PBE+D3(BJ) run on W2S3Se [Cm], -1.5% uniaxial strain along [010] finished: calculated smallest direct gap = 1.455 eV